{"formula": "amorphous Si3N4 surface with 4.3 NH2 nm⁻² and 4.3 NH nm⁻²", "case": "reaction benzaldehyde → C7H6O* (in which the surface's Si-N bond parts), 1.16 nm² slab cell, gas phase at 10 Pa", "xc": "transition-state theory on rev-vdW-DF2//r²SCAN+rVV10", "remark": "this method missed its lab check on sticking probabilities; its edge-sharing tetrahedra may be unusually reactive; one patch of a glass that a learned potential made; the product can fall back, so it assumes a further step that takes 1 s; the slab has a lower form", "log10 of the site-normalized net reaction rate in s⁻¹ at 150 °C, with competing channels neglected": -7.7, "log10 of the site-normalized net reaction rate in s⁻¹ at 250 °C, with competing channels neglected": -6.7, "log10 of the site-normalized net reaction rate in s⁻¹ at 350 °C, with competing channels neglected": -7.0, "log10 of the site-normalized net reaction rate in s⁻¹ at 450 °C, with competing channels neglected": -8.2}
{"formula": "amorphous SiO2 with 4.1 OH per nm²", "case": "reaction [CH3O3S]* + Ru(EtCp)2 → EtCp* + [CH3O3S]Ru(EtCp) (Ru(EtCp)2 = bis(ethylcyclopentadienyl)ruthenium) at a full inhibitor layer of methanesulfonic acid (bound by MeSO3H + OH* → CH3SO3* + H2O; 3.4 per nm²), 1.45 nm² cell, gas at 10 Pa", "xc": "transition-state theory on HSE06-D3(BJ)//r²SCAN+rVV10", "remark": "not checked against measurements; from a constrained structure, not a true saddle; one patch of a glass that a learned potential made; the constraint may raise the top; the slab has a lower form; with estimated vibrations", "log10 of the site-normalized net reaction rate in s⁻¹ at 150 °C, with competing channels neglected": -41.8, "log10 of the site-normalized net reaction rate in s⁻¹ at 250 °C, with competing channels neglected": -34.5, "log10 of the site-normalized net reaction rate in s⁻¹ at 350 °C, with competing channels neglected": -29.4}